[DD-PBE0 on HSE06 geometries] wurtzite GaN [P63mc], Si on N's site, charge 0, spin 1/2, about C1 symmetry, nucleus: Ga with 3 N at 1.91 to 1.93 Å and 1 Si at 2.31 Å, 2.31 Å from the atom with the most spin (remark: the isotropic part lacks core polarization): isotropic ⁶⁹Ga hyperfine coupling a = 191 MHz, axial ⁶⁹Ga hyperfine coupling b (A∥ = a + 2b) = 66.3 MHz
[DD-PBE0 on HSE06 geometries] beta-Ga₂O₃ [C2/m, #12], C-F pair (CO–FO), charge 0, spin 1/2, on the O site with 3 Ga at a mean 1.91 Å and the O site with 3 Ga at a mean 1.87 Å, about C1 symmetry, nucleus: Ga with 1 C at 1.88 Å and 3 O at 1.92 to 1.99 Å, 1.88 Å from the atom with the most spin (remark: this charge is never the stable one; the isotropic part lacks core polarization): isotropic ⁶⁹Ga hyperfine coupling a = -251 MHz, axial ⁶⁹Ga hyperfine coupling b (A∥ = a + 2b) = 7.38 MHz